First-principles data

We ran DFT (r2SCAN) on the (100) surface of tetragonal Rh3Ru [#139] (5.7 Å slab) and found that its E_vac − E_F is 4.87 eV.